Simulation summary

beta-Si3N4, vacancy–C complex (v_N–C_N), on the N site with 3 Si neighbours at a mean 1.73 Å and the N site with 3 Si neighbours at a mean 1.74 Å, net spin 0 μB at charge +2 and 1 μB at charge +1, in a metastable form at charge +1
functional: HISS
remark: one charge is never the lowest (negative U); such values missed their lab check
full width at half maximum of the emission band at 0 K for electron capture at charge +2: 0.63 eV

HfO2 [Pca21], Ta on Hf's site next to interstitial H, charge 0, C1 symmetry, local vibrational mode: the 3rd highest of 3
functional: r2SCAN
deuterium isotopic shift Δν in the harmonic approximation (D substituted for the defect H): -323.3 cm⁻¹
harmonic isotopic frequency ratio ω_H/ωD (D substituted for the H atom of the defect): 1.362

pristine C54 TiSi2(001), surface Ti atom (bonded to H and 8 Si, and to C and Zn of the adsorbate; 0.1 Å above the adsorbate-free surface's top heavy atom; one of 2 alike) beside intact adsorbed ZnMe2, coverage 0.64 per nm²
functional: r2SCAN on r2SCAN+rVV10 geometries
remark: the thin slab distorts; the surface is metastable, as it has a lower form
ground-state partial charge on Ti from Bader analysis: 1.32 e
Bader charge of Ti with the core hole (hole charge included): 0.92 e

aqueous-phase hydrolysis of the Si-C linkage by H3O⁺ in the Si(OH)3-CH3 cluster representing a low-κ organosilicate dielectric, no further explicit waters, etchant at 1 mol/L, direct path with no adduct
functional: ωB97M-V/C-PCM//B3LYP-D4
remark: this method missed its lab check; a structure keeps a stray imaginary mode; with so few waters the barrier may be far off
largest free energy barrier at 25 °C measured from the reactants or any preceding minimum: 127.5 kJ mol⁻¹
per-bond log10 TST rate (rate in s⁻¹) for 1 M etchant at T = 25 °C: -9.5